First-principles data

Formula & Case & Functional & Remark & Arrhenius-form activation energy for release of the gaseous product from the surface at 250 °C [eV] & Common logarithm of k$_{des}$ in s⁻¹ for the volatile product at 250 °C \\
\hline
bare copper(111) & reaction C5H7N2* + H2 → IMe + H* at a full inhibitor layer of 1,3-dimethylimidazol-2-ylidene (bound by IMe → C5H7N2* + ½ H2; 3.4 per nm²), surface cell area 1.48 nm², p = 10 Pa & transition-state theory on optB88-vdW//r²SCAN+rVV10 & r2SCAN+rVV10 missed its lab check on layers' densities and losses & 1.22 & 6.4 \\